We ran HSE06 under pressure (with r²SCAN's cells and pressures) on monoclinic double perovskite Sr<sub>2</sub>CaMoO<sub>6</sub> and found that its derivative of the minimum direct HSE06 bandgap with respect to ln V is -1.79 eV.

We ran HSE06 under pressure (with r²SCAN's cells and pressures) on monoclinic Na<sub>2</sub>CN<sub>2</sub> (space group C2/m, #12) and found that its derivative of the minimum direct HSE06 bandgap with respect to ln V is -7.46 eV.

When orthorhombic Cs<sub>2</sub>Zn<sub>3</sub>SiP<sub>4</sub> (space group C222, #21) is calculated with HSE06, the derivative of the minimum direct HSE06 bandgap with respect to ln V is -1.62 eV.